First-principles data

According to r2SCAN+rVV10, ZrS3 [P21/m] (-3.6% biaxial strain in the (001) plane, other dimensions held) has a computed minimum vertical band gap of 1.057 eV. As measured, unstrained ZrS3 (ZrSe3 type, P21/m) has a smallest direct gap of 2.57 eV (single crystal, E perpendicular to b, optical absorption).
At the GW (G0W0 from HSE06) level, InGa2BAs4 [Pmm2] shows a computed minimum vertical band gap of 0.983 eV.